Computed values

We ran r2SCAN on the (010) facet of orthorhombic PtSi (space group Pnma) (slab thickness = 7.2 Å) and found that its DOS near EF (about ±0.4 eV) is 0.363 states/eV per atom. When Th3Rh3Al2Ga (space group Amm2) is calculated with PET-MAD-S 1.6 (machine-learned potential), the Hill shear modulus is 39.25 GPa, the VRH Young's modulus is 105.3 GPa, the highest Gamma-point phonon wavenumber of the calculated cell is 301.4 cm^-1, the ΔE_mix vs. P-62m ThRhAl and P-62m ThRhGa is -2.819 meV/atom, the νH is 0.341 and the polycrystalline longitudinal sound velocity is 4.006 km/s. When a neutral C interstitial in Ge7C (space group C2/m) (32-atom cell) is calculated with r2SCAN+rVV10, the DOS near EF (about ±0.4 eV) is 0.152 states/eV per atom. When a freestanding sheet of Ga6Te3SeS2 is calculated with PBE (remark: doubtful), the ionization potential (IP) is 5.52 eV. When the B(C) defect (next to 6 Ta) in ordered Ta0.5Nb0.5C (space group P-6m2) (substitution level 1/16) is calculated with PBE, the DOS near EF (about ±0.4 eV) is 0.245 states/eV per atom. When the neutral V(Ti) defect in TiNbH4 (space group R-3m) (24-atom cell, chemical potentials of the pure elements) is calculated with r2SCAN (remark: doubtful: it includes the strain energy of another functional's geometry), the defect formation energy is 2.07 eV. When the (11-20) facet of ordered AlP0.5As0.5 (space group R3m) (slab thickness = 5.9 Å) is calculated with PBEsol, the calculated band gap is 0.26 eV. We ran PBEsol on a freestanding sheet of WS2 and found that its ionization potential (IP) is 5.74 eV. We ran r2SCAN on the neutral V(In) defect in ordered Sc0.75In0.25N (space group R-3m) (32-atom cell, chemical potentials of the pure elements) and found that its defect formation energy is 5.51 eV. When ZnTe (space group P6422) is calculated with PBEsol, the heat of formation is -0.27 eV/atom. As measured, ZnTe (F-43m) has a formation enthalpy of -117.6 kJ/mol. When rhombohedral perovskite LaAlO3 is calculated with GW (G₀W₀@PBE), the calculated band gap is 5.95 eV. Experimentally, it has a band gap of 5.6 eV (perovskite). We ran PBE on a freestanding sheet of ordered Hf0.5Ti0.5Se2 (space group C2/m) (2 layers thick) and found that its calculated band gap is 0.00 eV. When a (10-10) slab of Pd (ca. 9 Å thick, outermost palladium exchanged for nickel) is calculated with LDA, the net magnetization is 0.50 μB per atom. When a (110) slab of ordered Ta0.5Nb0.5Tc (ca. 9 Å thick, outermost tantalum exchanged for zirconium) is calculated with PBE, the electron work function is 4.35 eV. When the (0001) facet of quartz (SiO2) (space group P3221) (slab thickness = 9.2 Å) is calculated with PBEsol, the calculated band gap is 3.46 eV. When bulk SiO2 (quartz, P3121) is measured, the band gap is 9.0 eV (approximate). We ran LAK on CrGaO3 (space group R3c) and found that its maximum local spin moment is 2.898 Bohr magnetons. When the (100) facet of ordered Hf0.5Ti0.5MoSi2 (space group C2/m) (slab thickness = 18.8 Å) is calculated with r2SCAN, the specific surface energy is 2.23 J m-2. When a sheet of Sn2Pt2S4TeSe3 is calculated with rev-vdW-DF2 (remark: doubtful: it includes the strain energy of another functional's geometry), the enthalpy of mixing from the two-dimensional end members SnPtS2Se2 and SnPtS2Te2 of the same structure type is 1.667 meV/atom. We ran PBEsol on a (110) film of GeNiSi (about 8 Å thick, with Ti for the outermost Si) and found that its electron work function is 4.18 eV. We ran LDA on the (11-20) surface of Ge3C (space group P3m1) (5.3 Å film) and found that its mean nearest-neighbour (NN) spacing is 2.072 Å, its slab thickness between the outermost nuclei is 4.684 Å and its minimum interatomic distance is 1.879 Å. We ran PBE+D3(BJ) on ordered GaSe0.75S0.25 (space group P3m1) and found that its lattice parameter along the a axis is 3.737 Å and its lattice parameter c is 15.93 Å. We ran PBE on the neutral V(Y) defect (site 2 of 2) in cubic Y2O3 (space group Ia-3) (supercell of 40 atoms) and found that its total magnetization of the cell is 3 Bohr magnetons and its maximum local spin moment is 0.255 Bohr magnetons. We ran PBEsol on RuIr (space group P4/mmm) and found that its DOS near EF (about ±0.2 eV) is 0.884 states/eV per atom and its mean Fermi speed is 6.942 10⁵ m/s. When La2SO6 (space group C2/c) is calculated with PBEsol, the mean separation ⟨d⟩ between sulfur and its 4 closest neighbors is 1.490 Å.